First-principles data

ωB97X-D3(BJ) predicts that gaseous ZrF4(AsH3)⁻ (doublet, in loosely held pieces, anion of: (arsine)tetrafluorozirconium) has a Hirshfeld charge on the Zr atom of 0.50 e, a least positive Hirshfeld charge on one F atom of -0.36 e, a most positive Hirshfeld charge on one F atom of -0.33 e, a Hirshfeld spin population on the Zr atom of 0.91 and a Hirshfeld spin population on each F atom of 0.02.